BEEF-vdW run on rhombohedral Zn4Y3KTe2 (R-3m), compare: mixture finished: BEEF-vdW formation energy = -0.789 eV per atom, Bayesian error estimate for the energy of formation (BEEF-vdW) = 0.071 eV per atom, uncertainty in the energy above the competing-phase mixture = 5 meV/atom, ensemble fraction with E < E(competing-phase mixture) = 0.0 %
BEEF-vdW run on cubic CdRh (Pm-3m), compare: mixture finished: BEEF-vdW formation energy = -0.094 eV per atom, Bayesian error estimate for the energy of formation (BEEF-vdW) = 0.088 eV per atom, uncertainty in the energy above the competing-phase mixture = 62 meV/atom, ensemble fraction with E < E(competing-phase mixture) = 32 %
BEEF-vdW run on Ta4N5 (I4/m), compare: mixture finished: BEEF-vdW formation energy = -0.998 eV per atom, Bayesian error estimate for the energy of formation (BEEF-vdW) = 0.218 eV per atom, uncertainty in the energy above the competing-phase mixture = 34 meV/atom, ensemble fraction with E < E(competing-phase mixture) = 12 %
BEEF-vdW run on BaNiSn3 (I4mm), compare: mixture finished: BEEF-vdW formation energy = -0.462 eV per atom, Bayesian error estimate for the energy of formation (BEEF-vdW) = 0.095 eV per atom, uncertainty in the energy above the competing-phase mixture = 47 meV/atom, ensemble fraction with E < E(competing-phase mixture) = 68 %
BEEF-vdW run on orthorhombic CdMgLi (Cmcm), compare: elements finished: BEEF-vdW formation energy = -0.164 eV per atom, Bayesian error estimate for the energy of formation (BEEF-vdW) = 0.052 eV per atom
BEEF-vdW run on rhombohedral AlPdO2 (R-3m), compare: mixture finished: BEEF-vdW formation energy = -2.008 eV per atom, Bayesian error estimate for the energy of formation (BEEF-vdW) = 0.297 eV per atom, uncertainty in the energy above the competing-phase mixture = 20 meV/atom, ensemble fraction with E < E(competing-phase mixture) = 69 %
BEEF-vdW run on orthorhombic ZnLi4PF3 (Cmcm), compare: mixture (remark: relaxed again to a b axis 13% longer than its try's) finished: BEEF-vdW formation energy = -2.165 eV per atom, Bayesian error estimate for the energy of formation (BEEF-vdW) = 0.172 eV per atom, uncertainty in the energy above the competing-phase mixture = 16 meV/atom, ensemble fraction with E < E(competing-phase mixture) = 0.0 %
BEEF-vdW run on orthorhombic ZnBePt (Cmcm), compare: mixture finished: BEEF-vdW formation energy = -0.465 eV per atom, Bayesian error estimate for the energy of formation (BEEF-vdW) = 0.071 eV per atom, uncertainty in the energy above the competing-phase mixture = 13 meV/atom, ensemble fraction with E < E(competing-phase mixture) = 0.0 %
BEEF-vdW run on orthorhombic BeYKSe3 (Cmcm), compare: mixture finished: BEEF-vdW formation energy = -1.422 eV per atom, Bayesian error estimate for the energy of formation (BEEF-vdW) = 0.137 eV per atom, uncertainty in the energy above the competing-phase mixture = 28 meV/atom, ensemble fraction with E < E(competing-phase mixture) = 7 %
BEEF-vdW run on monoclinic CuLiSbO4 (P2/m), compare: mixture finished: BEEF-vdW formation energy = -1.286 eV per atom, Bayesian error estimate for the energy of formation (BEEF-vdW) = 0.166 eV per atom, uncertainty in the energy above the competing-phase mixture = 31 meV/atom, ensemble fraction with E < E(competing-phase mixture) = 2 %